First-principles data

With r2SCAN, we obtain for C4CdHgN4S4 [I-4] a lowest optical phonon at the zone centre (negative if imaginary) of 28.89 cm⁻¹, a mean electronic relative permittivity of 3.424, a long-wavelength refractive index (mean over directions) of 1.850 and a birefringence (extraordinary less ordinary index) of -0.208. Measurements on it find a refractive index of 1.7439 (single crystal, at 706.5 nm, along c, 293 K).
Calculations on Ta3W [Fm-3m] (lattice parameters set to V3W values) with LDA yield a lowest optical phonon at the zone centre (negative if imaginary) of 223.2 cm⁻¹.